DFT results

[r2SCAN+U+rVV10] Y2BiNiO6 in P1: volume = 14 Å³ per atom
[r2SCAN+U] FeOsO₄ in #30: bulk modulus = 227 GPa
[r2SCAN meta-GGA] Mg₂FeZnGe₂ in #129: density = 5.09 g/cm³, energy above competing phases = 52 meV/atom, cohesive energy = 3.03 eV/atom, states at Fermi level = 0.17 per eV per atom
[r2SCAN meta-GGA] Sn₅Si in #12: net moment = 0.0 μB per atom
[r2SCAN meta-GGA] MgCo2Be8Si in P-4m2: shear modulus = 159 GPa, Young's modulus = 353 GPa
[r2SCAN meta-GGA] Z phase (CrTaN): shear modulus = 181 GPa, Young's modulus = 444 GPa
[HSE06 hybrid DFT] Sr₃Sc₂O₆ in #63: volume = 15 Å³ per atom
[r2SCAN+rVV10] MgSb₂SiTe₆ in #148: energy of formation = -0.3 eV per atom